First-principles data

compound  symmetry  functional  result
BaRhTeO6  P312  r2SCAN  distance to the next valence band of its spin 0.00 eV
RuThBa$_{2}$O$_{6}$  C2/m  r2SCAN  energy above hull 46 meV/atom; cohesive energy 6.16 eV/atom; density 7.52 g/cm³; formation energy with spin-orbit coupling -2.824 eV/atom